Sc3Cu (Pnma), (010) surface, 4.3 Å film by vdW-DF-cx -> work function Φ 2.20 eV